compound, symmetry, case, method, remark, result
La4PdAg3, "Pmm2, #25", -, HSE06 hybrid DFT, -, mean atomic volume 28 Å3/atom
Zn3GeS2Se2, "Cmmm, #65", -, PET-OMat-S (machine-learned potential), -, mean atomic volume 19 Å3/atom
α-oxygen (O), -, starting from the C2/c structure, OFR2, doubtful: it includes the strain energy of another functional's geometry, relative total energy (C2/m phase taken as zero) -2.60 meV atom⁻¹
Y2PbC, "P63/mmc, #194", -, SevenNet-l3i5 (machine-learned potential), -, elastic modulus C44 41.50 GPa; Hill-averaged Poisson ratio 0.273; longitudinal acoustic velocity (polycrystalline average) 4.319 km/s; transverse elastic wave velocity in the polycrystal 2.413 km/s; θD from elastic constants 281.4 K
LaIr2Zn2, I4/mmm, -, r2SCAN meta-GGA, -, mean atomic volume 19 Å3/atom
CaRhAs, "P213, #198", -, DFT (PBEsol), -, formation energy -0.8 eV per atom
CO2-III, Cmce, "+2.4% uniaxial strain along [100], other dimensions held", PBEsol+D3, -, computed E_gap 6.7 eV
LaCu2As2, "P-3m1, #164", -, HSE06 hybrid DFT, -, computed E_gap 0.0 eV
SrSc2HfO6, "R-3, #148", -, r2SCAN meta-GGA, doubtful, orientationally averaged effective hole mass (harmonic average) 2.890 m_0
La4PdPtAl2, Pmm2, -, r2SCAN meta-GGA, -, density of states within about 0.2 eV of the Fermi energy 1.102 states/eV per atom
Pd2MnGa, Fm-3m, at 10 GPa, optB86b-vdW, -, mean atomic volume 14 Å3/atom
ordered Cd0.8Hg0.2O, "C2/m, #12", +2.4% (001) biaxial strain, AM05, "doubtful: the average over energy may be far from the value at the Fermi level itself, and can even change the other way", density of states within about 0.2 eV of the Fermi energy 0.223 states/eV per atom
Ti2Au2AlIn, "P-4m2, #115", -, r2SCAN meta-GGA, -, mean atomic volume 20 Å3/atom
C18H4F4N4S4, P-1, at 1 GPa, r2SCAN+D3(BJ), doubtful, average electron effective mass 1.75 m_0
InYPo2, "R-3m, #166", -, PET-MAD-S 1.6 (machine-learned potential), -, Hill-averaged shear modulus GH 17.91 GPa; E_Hill 45.19 GPa; elastic modulus C11 54.90 GPa; elastic modulus C12 15.66 GPa; elastic modulus C13 22.78 GPa; elastic modulus C33 51.83 GPa
LaNiCu2, R3m, -, r2SCAN+SOC, -, density of states within about 0.2 eV of the Fermi energy 0.476 states/eV per atom
zircon gadolinium orthovanadate, -, uniaxially strained by +1.5% along [110], DFT (PBEsol), -, computed E_gap 2.9 eV
PdIn, C2/m, -, DFT (PBEsol), -, density of states within about 0.2 eV of the Fermi energy 0.363 states/eV per atom; Hill-averaged shear modulus GH 46.00 GPa; E_Hill 122.9 GPa; total energy with respect to the CsCl structure type 3.20 meV atom⁻¹; Hill-averaged Poisson ratio 0.336; longitudinal acoustic velocity (polycrystalline average) 4.302 km/s
Sr2CuPd3P4, "P-4m2, #115", -, r2SCAN meta-GGA, -, mean atomic volume 18 Å3/atom
B1 yttrium(III) nitride, -, -1.5% (111) biaxial strain, BEEF-vdW, -, total energy per atom referenced to zero strain 7.887 meV atom⁻¹; half-trace of the in-plane stress tensor (compression negative) -5.716 GPa
CrPt4CoP, "P4/mmm, #123", -, DFT (PBEsol), doubtful, a-axis lattice constant 3.847 Å; lattice parameter c 6.647 Å; D_calc 15.56 g/cm³; avg. NN distance rNN 2.498 Å
BaCrF6, R-3m, spins alternating (10-11) planes, DFT (PBEsol), -, largest on-site spin moment 1.895 μB; energy relative to the FM-initialized state 11.95 meV per Cr atom
C12H36Cl12O6S6Tc3, "P-1, #2", at 3 gigapascals, r2SCAN+rVV10, -, lowest optical phonon frequency at Γ (imaginary shown as negative) 41.65 cm^-1
1T''-vanadium(IV) telluride, -, -, vdW-DF-cx, -, computed E_gap 0.0 eV
H8Mn3P2O12, "P21/c, #14", -, PBEsol+U, not the ground state, mean atomic volume 9 Å3/atom
YAgCuPb, "F-43m, #216", -, HSE06 hybrid DFT, doubtful: it includes the strain energy of another functional's geometry, formation energy -0.3 eV per atom
PtHgF6, "R-3, #148", uniaxially strained by -0.8% along [0001], HSE06 hybrid DFT, -, computed E_gap 3.7 eV
UCo3, R-3m, +1.5% biaxial strain in the (0001) plane, DFT-LDA, -, computed E_gap 0.0 eV
W2MoS2Se2Te2, "P3m1, #156", +1.5% (0001) biaxial strain, r2SCAN+D3(BJ), -, a-axis lattice constant 3.369 Å; lattice parameter c 20.37 Å; D_calc 7.802 g/cm³; avg. NN distance rNN 2.564 Å; shortest W nearest-neighbour distance 2.455 Å; longest W–neighbour distance in the first coordination sphere 2.546 Å
Rb2HfClBr5, "I4mm, #107", -, DD-RSH-CAM, -, computed E_gap 5.9 eV
NbVRh6, "P-6m2, #187", -, MACE-MPA-0 (machine-learned potential), -, mean atomic volume 14 Å3/atom
Nb2WCo4Ag, Pmmm, -3% uniaxial strain along [100], r2SCAN meta-GGA, -, a-axis lattice constant 3.617 Å; b-axis length 3.868 Å; lattice parameter c 7.617 Å; D_calc 11.12 g/cm³; avg. NN distance rNN 2.545 Å; shortest Co nearest-neighbour distance 2.489 Å